Formula & Symmetry & Functional & Density of states within about 0.4 eV of the Fermi level [states/eV per atom] \\
\hline
Ru₃Co₂Al₅ & No. 10 & v2-sregTM & 0.650 \\